Calculated properties

| formula | symmetry | system | theory | remark | result |
|---|---|---|---|---|---|
| bare anatase TiO2(101) | - | O atom (in C9H21O3Ti; bonded to C and Ti, and to Ti of the surface; one of 2 alike) of the adsorbed product of the step Ti(OiPr)4 → Ti(OiPr)3* + OiPr*, coverage 0.86 per nm² | r2SCAN+rVV10 | the product may have lower forms | O-C bond distance 1.45 Å; O-Ti bond distance 1.93 Å; adsorbate–surface O–Ti bond length 2.15 Å; height h above the top non-H atom of the adsorbate-free slab 1.3 Å |
| gaseous La(SiMe3)Cl | - | name: chloro(trimethylsilyl)lanthanum | ωB97M-V//ωB97X-D3(BJ) | not checked against measurements | adiabatic ionization energy (rearranged cation) 5.01 eV |
| a-InGaZnO<sub>4</sub> (cooling rate 3 K/ps) | - | O atom (bonded to 2 In and 1 Ga; to 3 In and 1 Ga without the defect; 1.65 Å from the defect) at interstitial H (charge -1; as a hydroxyl; nearest metals Ga at 2.4 Å, Zn at 2.4 Å, In at 2.5 Å, In at 2.8 Å and Ga at 3.3 Å) | LAK on r2SCAN geometries | such values missed their lab check; a learned potential made the glass; it may ionize in a larger cell; metals trap two of the electrons, and in HSE06 such forms are almost never as stable as charge +1; includes a lasting rearrangement of the glass | NQCC C_Q for ¹⁷O 4.34 MHz |
| hydroxylated hexagonal La<sub>2</sub>O<sub>3</sub>(0001) with a surface OH concentration of 10.0 × 10¹⁴ cm⁻² | - | reaction O-H* + O-AlMeCl* → (O)2AlCl* + CH4 (later ligand exchange; following O-H* + AlMe2Cl → O-AlMeCl* + CH4; the grafted Al is bonded to one O and one OH of the surface), 1.20 nm² cell | r2SCAN+rVV10 | - | transition-state interatomic distance of the H–C bond made in the reaction 1.40 Å; TS bond length of the O–H bond that is cleaved 1.32 Å; TS bond length of the Al–C bond that is cleaved 2.18 Å; lower bound on the magnitude of the imaginary frequency at the transition state 1340 1/cm |
| C | Fd-3m | Li on C's site, charge +1, spin 1, about C3v symmetry, nucleus: C with 4 C at 1.53 to 1.55 Å, 2.33 Å from the atom with the most spin, mean of 6 alike | PBEsol on HSE06 geometries | may be spin-contaminated | carbon-13 contact hyperfine coupling 10.9 MHz; ¹³C anisotropic hyperfine parameter b (A∥ = a + 2b) 2.65 MHz; spin density integrated over the atom's Voronoi cell 0.039 electrons |
| the reaction Ni(acac)* → Ni* + acac* on Al-terminated NiAl(100) | - | acac: acetylacetonate | harmonic transition-state theory on r2SCAN+rVV10//rev-vdW-DF2 | the same calculation in rev-vdW-DF2 missed its lab check on barriers; the saddle is mainly another motion than the bond's breaking | log10 of the forward rate constant in s⁻¹ at 200 °C 9.9; log10 of the forward rate constant in s⁻¹ at 300 °C 10.4; log10 of the forward rate constant in s⁻¹ at 400 °C 10.7; log10(k<sub>rev</sub>/s⁻¹) at 300 °C, per site at unit coverages 8.9 |
| (101) surface of α-cristobalite SiO<sub>2</sub> with 4.9 Q³ silanols/nm² | - | band of the antisymmetric C-H stretch of CH3 bonded to N (the higher in wavenumber of 2 such; 5 modes per cell) at the reacting site after the step O-H* + HfCp(NMe2)3 → O-Hf(NMe2)3* + CpH, 1.6 nm² cell | GGA-PBEsol | the product may have lower forms | mean bond distance of the stretching bonds 1.105 Å |
| bixbyite Sc<sub>2</sub>O<sub>3</sub> | - | migration of the Zr<sub>Sc</sub>–V<sub>Sc</sub> pair, path: the lowest for long-range travel, charge -2 | HSE06 hybrid DFT | a rival form or path lies close; not checked against measurements | migration volume (positive if pressure raises the barrier) -3.5 Å^3; lowest slope of migration energy vs. tensile biaxial strain in the (001) plane among hop orientations -111 meV/%; highest slope of migration energy vs. tensile biaxial strain in the (001) plane among hop orientations 168 meV/%; smallest signed change in migration barrier per unit tensile strain over all orientations, uniaxial stress along [110] -89 meV/%; max. dE_m/dε over orientations (uniaxial stress ∥ [110], tensile ε > 0) 136 meV/% |